DFT results

Rb$_{2}$TeCl$_{4}$Br$_{2}$ (I4/mmm) was studied in HSE06, where its D$_{calc}$ equals 3.308 g cm⁻³, its mean nearest-neighbour (NN) spacing equals 2.842 Å, its a equals 7.515 Å, its lattice parameter c equals 10.67 Å and its mean bond length between the Rb site and its 12 nearest neighbours equals 3.764 Å.